First-principles data

Calculations on the (010) surface of BiSbTe4 (C2/m) (4.6 Å film) with r2SCAN (remark: doubtful: it includes the strain energy of another functional's geometry) yield a surface energy σ of 0.20 J m-2. Calculations on TaWC2 (P4/mmm) with PET-OMAD-S (machine-learned potential) (remark: doubtful: the cell and its end members may not have kept one structure) yield a mixing enthalpy with respect to Fm-3m TaC and Fm-3m WC of 3.981 meV atom⁻¹.